DFT results

Crystal & Space group & Functional & Remark & Energy of mixing from Au4Ag3In2 and Au4Ag3Cd2 in the C2/m structure [meV/atom] \\
\hline
Au$_4$Ag$_3$CdIn & Cm, monoclinic & LDA (VWN) & doubtful: it includes the strain energy of another functional's geometry & 3.626 \\